DD-RSH-CAM predicts that substitutional Rh on the Al site (Rh_Al) in GaAl3P4 in P-43m, cubic (alloy with ordered site occupancies) has a d_min(Rh–P), q = +2 of 2.26 Å, an off-center distance of the Rh dopant, charge state +2 of 0.01 Å, a d_min(Rh–P), q = +1 of 2.28 Å, an off-center distance of the Rh dopant, charge state +1 of 0.07 Å, a d_min(Rh–P), q = 0 of 2.32 Å and an off-center distance of the Rh dopant, charge state 0 of 0.00 Å.